Calculated properties

Formula	Symmetry	System	Functional	Isotropic ¹⁷O hyperfine constant A<sub>iso</sub> [MHz]	¹⁷O anisotropic HFCC A<sub>aniso</sub> (A∥ = A<sub>iso</sub> + 2A_aniso) [MHz]	¹⁷O NQCC [MHz]	Quadrupolar asymmetry parameter η<sub>Q</sub>	Atomic spin population (Voronoi partitioning) [electrons]	Local p-channel spin population (PAW-sphere projection) [electrons]
quartz (O<sub>2</sub>Si)	P3<sub>2</sub>21	Zn<sub>Si</sub> center, charge -1, spin 1/2, about C2 symmetry, nucleus: O with 2 Si at 1.61 to 1.62 Å, 2.69 Å from the atom with the most spin, mean of 2 alike	HSE06	-0.46	-1.29	-5.39	0.22	0.006	0.005